We ran r²SCAN on a learned potential's paths on migration of the indium interstitial in indium sulphide (space group R-3c, no. 167) (ion charge: 3, path: the easiest) and found that its migration energy barrier is 1.26 eV. We ran HSE06 on migration of the germanium interstitial in monoclinic zirconium oxide (net charge 0) and found that its migration barrier in the (1 0 0) plane is 2.58 eV. We ran RPA+ on r²SCAN's orbitals on Ar migration by the interstitial mechanism in GaSb (zinc-blende, charge 0) and found that its migration energy for three-dimensional diffusion is 1.26 eV. When migration of the barium interstitial in cubic barium tin oxide (space group Pm-3m, no. 221) (ion charge: 2, path: the easiest) is calculated with r²SCAN on a learned potential's paths, the migration energy barrier is 0.69 eV. We ran r²SCAN+rVV10 on a learned potential's paths on scandium vacancy migration in Sc$_{3}$Sb$_{2}$Te (space group Immm, no. 71) (path: the easiest) and found that its migration energy barrier is 1.88 eV. We ran RPA+ on r²SCAN's orbitals on migration of the nickel interstitial in indium(III) phosphide (net charge 0) and found that its migration energy for three-dimensional diffusion is 0.74 eV. When sulfur vacancy migration in BiGa$_{2}$S$_{4}$ (space group P4/nnc, no. 126) (ion charge: -2, path: the easiest) is calculated with r²SCAN on a learned potential's paths, the migration energy barrier is 0.97 eV. When migration of the argon interstitial in gallium(III) nitride (net charge 0) is calculated with RPA+ on HSE06's orbitals (remark: r2SCAN's value in the smaller cell, where this and the later corrections are taken, differs from the larger cell's by 0.24 eV; this method missed its lab check), the migration barrier in the (0 0 1) plane is 1.16 eV. When migration of the bromine interstitial in zinc telluride (singly positive) is calculated with r2SCAN (remark: The final single points moved r2SCAN's barrier by -0.15 eV, so it depends on the k-points, or on which electronic state a run finds; this method missed its lab check), the migration energy for three-dimensional diffusion is 0.55 eV. When migration of the silver interstitial in ordered zinc-blende Si$_{0.5}$Ge$_{0.5}$ (singly positive) is calculated with r2SCAN, the migration barrier in all three dimensions is 0.40 eV. We ran RPA+ on HSE06's orbitals on migration of the sodium interstitial in cuprite dicopper oxide (singly positive) (remark: this method missed its lab check) and found that its migration energy for three-dimensional diffusion is 0.18 eV. When beryllium vacancy migration in wurtzite beryllia (ion charge: 2, path: the easiest) is calculated with HSE06 on a learned potential's paths, the migration energy barrier is 1.38 eV. When migration of the F$_\text{N}$–V$_\text{N}$ pair in zinc-blende boron nitride (triply positive) is calculated with HSE06 (remark: The guest and the vacancy have formal charges of one sign, so they may repel, and be kept together only by the definition), the migration barrier in all three dimensions is 6.06 eV and the highest saddle-point energy for solute jumps is 4.44 eV. When oxygen vacancy migration in perovskite YGaO$_{3}$ (ion charge: -2, path: the easiest) is calculated with HSE06 on a learned potential's paths, the migration energy barrier is 0.57 eV. We ran r²SCAN on a learned potential's paths on O migration by the interstitial mechanism in La2Zr2O7 (space group Fd-3m) (charge: -2, path: the easiest) and found that its migration energy barrier is 2.66 eV. When migration of the calcium interstitial in rock-salt calcium monoselenide (space group Fm-3m, no. 225) (ion charge: 2, path: the easiest) is calculated with r²SCAN+rVV10 on a learned potential's paths, the migration energy barrier is 0.93 eV. When migration of the chlorine interstitial in hexagonal lanthanum(III) oxide (singly negative) is calculated with r2SCAN (remark: In r2SCAN a form with the displaced host atom further from the guest, or the host further rearranged, lies up to 0.4 eV below the lowest compact form; this method missed its lab check), the migration barrier in the (0 0 1) plane is 0.95 eV. When Co migration by the interstitial mechanism in MgO (rock-salt, charge 0, unpaired electrons: 1) is calculated with HSE06 (remark: this method missed its lab check), the migration energy for three-dimensional diffusion is 0.14 eV. When C migration by the interstitial mechanism in In2O3 (bixbyite, charge +4) is calculated with HSE06 (remark: this method missed its lab check), the migration energy for three-dimensional diffusion is 1.81 eV. We ran HSE06 on a learned potential's paths on oxygen vacancy migration in orthorhombic perovskite lanthanum gallium oxide (ion charge: -2, path: the easiest) and found that its migration energy barrier is 0.35 eV. When migration of the magnesium interstitial in MgGa$_{2}$SnN$_{4}$ (space group I-42m, no. 121) (ion charge: 2, path: the easiest) is calculated with HSE06 on a learned potential's paths, the migration energy barrier is 2.26 eV. When migration of the platinum interstitial in zircon-type hafnium orthosilicate (doubly positive) is calculated with r2SCAN, the E$_{m}$ along [0 0 1] is 1.14 eV and the upper limit of the migration energy for three-dimensional diffusion is 2.65 eV. When migration of the bromine interstitial in β-gallia (singly negative) is calculated with HSE06 (remark: In r2SCAN a form with the displaced host atom further from the guest, or the host further rearranged, lies up to 0.2 eV below the lowest compact form; r2SCAN's value in the smaller cell, where this and the later corrections are taken, differs from the larger cell's by 0.21 eV; this method missed its lab check), the E$_{m}$ along [0 1 0] is 0.70 eV. When migration of the boron interstitial in elemental silicon (singly negative) is calculated with r2SCAN, the migration barrier in all three dimensions is 0.56 eV. When migration of the hafnium interstitial in aluminium arsenide (singly positive, unpaired electrons: 3) is calculated with HSE06 (remark: If the spin changes on the way, to 1 unpaired electrons, the barrier in r2SCAN could be as low as 1.39 eV), the migration energy for three-dimensional diffusion is 2.08 eV. When migration of the hydrogen interstitial in tetragonal stannous oxide (singly positive) is calculated with CCSD(T) embedded in RPA+ (remark: this method missed its lab check), the migration barrier in the (0 0 1) plane is 0.49 eV. When fluorine vacancy migration in rock-salt rubidium fluoride (singly positive) is calculated with r2SCAN, the single-hop diffusion barrier at the shortest hop distance of 3.99 Å is 0.59 eV. We ran r²SCAN on a learned potential's paths on O migration by the interstitial mechanism in Ca6In2O (space group Fm-3m) (path: the easiest) and found that its migration energy barrier is 2.63 eV. We ran r2SCAN on migration of the germanium interstitial in fluorite-type calcium difluoride (net charge 0) and found that its migration barrier in all three dimensions is 0.84 eV. We ran HSE06 on migration of the Cl$_\text{O}$–V$_\text{O}$ pair in rutile stannic oxide (singly positive) (remark: The lowest form has the vacancy as far from the guest as the definition allows, so they may repel, and be kept together only by the definition; this method missed its lab check) and found that its E$_{m}$ along [0 0 1] is 3.66 eV. When migration of the aluminum interstitial in α-quartz germanium oxide (singly positive) is calculated with RPA+ on HSE06's orbitals (remark: this method missed its lab check), the migration energy for three-dimensional diffusion is 2.85 eV. When migration of the barium interstitial in Ba$_{5}$Sb$_{3}$F (space group I4/mcm, no. 140) (ion charge: 2, path: the easiest) is calculated with r²SCAN+rVV10 on a learned potential's paths, the migration energy barrier is 0.22 eV.